NbMoSiGe (space group Pmm2)
functional: GGA-PBEsol
formation energy per atom: -0.28 eV per atom